Computed values

We ran DFT (LDA) on B_C in titanium niobium carbide TiNbC2 in No. 166 (site fraction 1/14) and found that its density of states N(E) averaged over approximately EF ± 0.4 eV is 0.318 states/eV per atom.

When Pb2Ge2TeSe3 in Cm is calculated with DFT-PBE, the average distance d_avg from Ge to the 3 nearest atoms is 2.751 Å and the average distance d_avg from Pb to the 3 nearest atoms is 3.050 Å.